CoCsFeO4 (space group I-4, #82)
functional: r²SCAN+rVV10
largest local moment: 3.19 μB
magnetisation μ0M: 0.00 T
ferromagnetic stabilization energy relative to the lowest competing magnetic order: -691 meV per magnetic atom